DFT results

crystal, space group, system, theory, V/N [A^3/atom]
orthorhombic NbTa2HfSi4, "Pmm2, #25", -, PET-MAD-S 1.6 (machine-learned potential), 16.4
orthorhombic VW2Ti3N6, "Amm2, #38", -, DFT-LDA, 9.2
monoclinic MgSnO2, "Cm, #8", -, PBE+D3(BJ), 17.0
monoclinic ordered AlP0.25As0.75, "Cm, #8", "Cm configuration, 46% heteroatomic pairs", DFT-LDA, 21.7